Computed values

Compound	Case	Functional	Remark	Result
a bilayer of BiTeCl (Te-Bi-Cl from the bottom) in AbC AcB stacking	sites lettered from the bottom, anions in capitals	HSE06 on r2SCAN+rVV10 geometries	not checked against measurements	E_VBM − E_vac (top-side vacuum, k at 0.28 of Γ→K) -7.378 eV; fraction of the VBM probability density in layer 1 from the bottom 3 %; fraction of the VBM probability density in layer 2 from the bottom 97 %; CBM at Γ vs. vacuum (top surface) -5.922 eV; proportion of the conduction-band-edge state localised in layer 1 from the bottom 96 %; proportion of the conduction-band-edge state localised in layer 2 from the bottom 4 %
single layer PbGeSe2 of SnS type (upper: Ge and Se, lower: Pb and Se)	relaxed from a polar start	LDA	not checked against measurements	valence band maximum with respect to the top-surface vacuum level -5.053 eV; CBM vs. vacuum (top surface) -4.105 eV
bilayer of H-WSeTe (Se-W-Te from the bottom) in AbA BaB stacking	stacking order: bottom → top, anions: uppercase	r2SCAN+rVV10	not checked against measurements	VBM at K relative to the vacuum level above -4.135 eV; fraction of the VBM probability density in layer 1 from the bottom 99 %; fraction of the VBM probability density in layer 2 from the bottom 1 %; EC(K) − E_vac,top -3.300 eV; proportion of the conduction-band-edge state localised in layer 1 from the bottom 0.00 %; proportion of the conduction-band-edge state localised in layer 2 from the bottom 100 %
bilayer of GaSe-type GaInS2 (S-In-Ga-S from the bottom) on GaSe-type GaInS2 (S-Ga-In-S from the bottom) in AbbA BaaB stacking	stacking order: bottom → top, anions: uppercase	rev-vdW-DF2	not checked against measurements	valence band maximum with respect to the top-surface vacuum level -6.095 eV; CBM vs. vacuum (top surface) -4.679 eV
an NbOI2-type monolayer of TaOClBr (Cl above, Br below)	relaxed from a polar start	r²SCAN	not checked against measurements; it has no polar well	valence band maximum with respect to the top-surface vacuum level -6.020 eV; CBM vs. vacuum (top surface) -4.845 eV
bilayer of H-MoSTe (Te-Mo-S from the bottom) on H-MoSTe (S-Mo-Te from the bottom) in AbA BaB stacking	stacking order: bottom → top, anions: uppercase	rev-vdW-DF2	not checked against measurements	valence band maximum with respect to the top-surface vacuum level -6.100 eV; CBM vs. vacuum (top surface) -5.212 eV
6-layer stack of BN in Ab Bc Ab Bc Ca Ab stacking	stacking order: bottom → top, anions: uppercase	r2SCAN+rVV10	not checked against measurements	VBM at K relative to the vacuum level above -5.728 eV; fraction of the VBM probability density in layer 1 from the bottom 98 %; fraction of the VBM probability density in layer 2 from the bottom 0.00 %; fraction of the VBM probability density in layer 3 from the bottom 2 %; fraction of the VBM probability density in layer 4 from the bottom 0.00 %; fraction of the VBM probability density in layer 5 from the bottom 0.00 %
single-layer SnS-type Si2SeTe with upper Si/Se and lower Si/Te atoms	relaxed from a polar start	r2SCAN+rVV10	not checked against measurements; another form is lower than the polar one	valence band edge with respect to the vacuum above, at 0.72 of the distance from Γ to X -4.257 eV; conduction band minimum relative to the vacuum above (at 0.17 of the way from Y to S) -3.578 eV